defect chalcopyrite Al₂CdTe₄ was studied in DD-r2SCANH with spin-orbit coupling, where its excess of the smallest direct bandgap over the fundamental bandgap at the DD-r2SCANH level equals 0.00 eV.
the (102) Zn₂CdMgTe₄ surface (I4̄) was studied in r²SCAN, where its γ_surf equals 0.3 J/m².
Within PBEsol, Nb₂LaBaO₆ (P4/mmm) is found to have a volume per atom of 13 Å³/atom.
Within r²SCAN, ZnLa₂O₂ (I4/mmm) is found to have a ρ_ph(300 K) along the best-conducting direction (r2SCAN) of 47.73 μΩ·cm, a ratio of the largest to the smallest principal resistivity calculated with r2SCAN of 5.06, a phonon-limited resistivity at 77 K from the Ziman formula (r2SCAN) of 13.06 μΩ·cm, a temperature coefficient of the phonon-limited resistivity at 300 K in r2SCAN of 0.355 % per K, a r2SCAN Drude scattering time τ at 300 K of 6.3 fs and an intraband plasma energy at the r2SCAN level of 3.45 eV.
Within r²SCAN, hafnon (HfSiO₄) is found to have a crystal density of 6.95 g/cm3, a formation energy with respect to competing phases of -40 meV/atom and a cohesive energy (E_coh) of 7.18 eV atom⁻¹. As measured, it has a density of 7 g/cm³ (tetragonal, 298 K).
Within r²SCAN, Sc7Ni2Te2 (Imm2) is found to have a photon-energy span of the hyperbolic band of 0.00 eV, a CIELAB chroma of 1, a CIE 1976 lightness (L*) of 70, a CIE a* of 1, a colour coordinate b* of 0.0 and a lowest principal plasma energy of 0.76 eV.
scheelite-type YAsO4 (I41/a) (temperature: 300, grain: 20, mass of: Y, mass: 175.0) was studied in Boltzmann equation in r2SCAN, with Y's mass set to 175, where its mean LTC at 300 K and 20 nm grain size from BTE calculations with the r2SCAN meta-GGA after changing one element's atomic mass equals 3.38 W/(m K).
Lu3S4 (Cmmm) was studied in r²SCAN, where its bulk modulus B equals 75 GPa.
phenacite-type Zn₂GeO₄ (gap: own, wavelength: 589, thickness: 500) was studied in r2SCAN with independent particles and HSE06's gap, where absorption reaches 1 per μm, where its E(α = 1 μm⁻¹) equals 4.11 eV.
chalcopyrite MgSiAs2 (I-42d) was studied in r2SCAN's bands fitted to HSE06's (with spin-orbit coupling), where its E_g used (HSE06+SOC) equals 1.73 eV.
Ba5Bi2O2 (P4/mmm) was studied in r²SCAN, where its ε_∞ (r2SCAN) equals 8.31.
Al₅Ru₆As (Immm) was studied in r²SCAN, where its electrical resistivity due to phonon scattering at 300 K in the direction of highest conductivity (r²SCAN plus any spin-orbit coupling correction) equals 8.93 μΩ·cm.